DFT results

LDA+SOC gives W₃MoSe₄TeS₃ (space group Pm) (remark: doubtful: it includes the strain energy of another functional's geometry) a mixing energy relative to W₃MoSe₄Te₄ and W₃MoSe₄S₄ in the Pm structure of 7.484 meV per atom.